Mg2TiPd9 (#123) by optB86b-vdW -> density of states within about 0.4 eV of the Fermi level 0.842 states/eV per atom
ThFe2Ge2 (#139) by HSE06 -> density of states within about 0.4 eV of the Fermi level 0.424 states/eV per atom